Calculated properties

r2SCAN+rVV10 run on HgCsAsS₃ [#14] finished: Hg NQCC (absolute value) = 245 MHz, highest pure quadrupole resonance frequency of mercury = 134 MHz
r2SCAN run on Zn₃Pt₁₂Nb [#123] finished: Nb NQCC (absolute value) = 0.687 MHz, highest pure quadrupole resonance frequency of niobium = 0.114 MHz
r2SCAN run on IrMn₃Ge [#198] finished: Ir NQCC (absolute value) = 134 MHz, highest pure quadrupole resonance frequency of iridium = 76.2 MHz
r2SCAN+rVV10 run on SrHgI2 [R-3m] finished: Hg NQCC (absolute value) = 10.2 MHz, highest pure quadrupole resonance frequency of mercury = 5.12 MHz
r2SCAN run on CuLa₂ [#139] finished: Cu NQCC (absolute value) = 6.86 MHz, highest pure quadrupole resonance frequency of copper = 3.43 MHz
r2SCAN run on AuBi₆O₁₂ [#148] finished: Au NQCC (absolute value) = 27.9 MHz, highest pure quadrupole resonance frequency of gold = 14.0 MHz
r2SCAN run on AlGa₂Ir₂CoZr₃ [#38] finished: Ir NQCC (absolute value) = 802 MHz, highest pure quadrupole resonance frequency of iridium = 403 MHz
r2SCAN+rVV10 run on HgCu₂SiTe₂Se₂ [#5] finished: Hg NQCC (absolute value) = 109 MHz, highest pure quadrupole resonance frequency of mercury = 55.6 MHz
r2SCAN+rVV10 run on Rb3NaAu2As2 [Pm] finished: Au NQCC (absolute value) = 674 MHz, highest pure quadrupole resonance frequency of gold = 339 MHz
r2SCAN+rVV10 run on BiAuF8 [P21/m] finished: Au NQCC (absolute value) = 55.4 MHz, highest pure quadrupole resonance frequency of gold = 29.6 MHz
r2SCAN run on In₄IrSr [#51] finished: Ir NQCC (absolute value) = 26.0 MHz, highest pure quadrupole resonance frequency of iridium = 14.5 MHz
r2SCAN run on ZnPtIrV [#99] finished: Ir NQCC (absolute value) = 358 MHz, highest pure quadrupole resonance frequency of iridium = 179 MHz, electric field gradient (EFG) V_zz at platinum nuclei = 12.4 ×10²¹ V/m², asymmetry parameter of the electric field gradient at Pt = 0.00
r2SCAN run on Sr₂CmOsO₆ [#14] finished: Os NQCC (absolute value) = 32.7 MHz, highest pure quadrupole resonance frequency of osmium = 17.0 MHz
r2SCAN run on In₂AuSr [#63] finished: Au NQCC (absolute value) = 87.9 MHz, highest pure quadrupole resonance frequency of gold = 44.1 MHz
r2SCAN run on PtIrZr₄ [#124] finished: Ir NQCC (absolute value) = 460 MHz, highest pure quadrupole resonance frequency of iridium = 230 MHz, electric field gradient (EFG) V_zz at platinum nuclei = -9.09 ×10²¹ V/m², asymmetry parameter of the electric field gradient at Pt = 0.00
r2SCAN+rVV10 run on La2IrBr [R-3m] finished: Ir NQCC (absolute value) = 308 MHz, highest pure quadrupole resonance frequency of iridium = 154 MHz